DFT results

monoclinic Sc3InO6 (space group Pc) by r2SCAN => In2O3–Sc2O3 mixing energy (Pbcn endmembers as reference) 9.648 meV per atom